crystal  symmetry  case  experiment  functional  remark  result
SnBa2Sb2  Immm  constrained to the Ba2SnBi2 lattice  -  DFT-r2SCAN  -  calculated energy gap 0.0 eV
Cu4CoCaO6  Pmm2  -  -  vdW-DF-cx  doubtful: it includes the strain energy of another functional's geometry  E_form -1.1 eV per atom
SnCoMnHf  F-43m  -  -  DFT-PBEsol  -  average volume per atom 15 Å3/atom
HgGa2Se4  I-4  on the lattice of HgGa2S4  unstrained HgGa2Se4 (thiogallate, I-4): smallest direct gap 1.95 eV (300 K, optical)  PBE0@PBE  -  calculated minimum direct band gap 2.641 eV